First-principles data

| formula | system | functional | remark | result |
|---|---|---|---|---|
| SiCl₃CH₃ adsorbate on the Si termination of hexagonal MoSi₂(101̄1) | - | rev-vdW-DF2 | - | ΔZPE_ads 0.01 eV; total net Bader charge summed over the adsorbate atoms -0.04 e; change in work function due to adsorption of one adsorbate per 1.07 nm² -0.08 eV; top harmonic vibrational frequency of the adsorbed species 3036 cm-1 |
| hydroxylated monoclinic HfO2(-111), with 2.3 terminal OH and 2.3 bridging OH per nm² | reaction O-MoCl4* + H2O → O-MoCl3(OH)* + HCl (co-reactant's ligand exchange; following O-H* + MoCl5 → O-MoCl4* + HCl; the grafted Mo is bonded to two O of the surface), 1.31 nm² cell | r2SCAN+rVV10 | - | R(H-Cl) in the transition-state geometry, new bond 1.85 Å; R(Mo-O) in the transition-state geometry, new bond 2.12 Å; TS bond length of the O–H bond that is cleaved 1.04 Å; TS bond length of the Mo–Cl bond that is cleaved 3.18 Å; lower bound on the size of the imaginary frequency along the reaction coordinate at the TS 102 cm-1 |
| oxidation of the Si-Si bond in the silicon cluster model Si(SiH₃)(OH)₂-SiH₃ by aqueous H₂O₂/HF | 3 further explicit waters, etchant at 1 mol/L, its parts already together, multistep oxidation | ωB97M-V/C-PCM//B3LYP-D4 | this method missed its lab check | activation free energy at 25 °C (largest rise from the reactants or any earlier minimum) 93.6 kJ mol⁻¹; common logarithm of the transition-state theory (TST) rate per bond per second with 1 molar pre-associated etchant at 25 °C -3.6 |
| aq. reaction producing SiH(NH₂)(SiH₃)₂ + SiH₄ from NH₃ + SiH(SiH₃)₃ | undissociated molecules at 1 mol/L in pure water, no explicit solvent | ωB97M-V/SMD//B3LYP-D4 | checked against only a few measurements | G(products) − G(reactants) at 25 °C -24.6 kJ mol⁻¹; ΔE_elec of reaction -16.1 kJ mol⁻¹ |